## Rb2HgO2 in I4/mmm
hybrid DFT (HSE06) results
calculated band gap: 3.52 eV

## HfRuBi in F-43m
DFT (r2SCAN) results
calculated band gap: 0.00 eV

## InGa4Sb5 in R3m
hybrid DFT (HSE06) results
calculated band gap: 0.45 eV

## Ca2Ta2O7 in P21
hybrid DFT (HSE06) results
calculated band gap: 4.87 eV